{"formula": "ThCr2Si2-type SrCo2Si2", "sg": "I4/mmm, tetragonal", "xc": "DFT (r2SCAN)", "mean Gruneisen parameter at 300 K": 0.90, "zero point swelling [% of volume]": 0.46}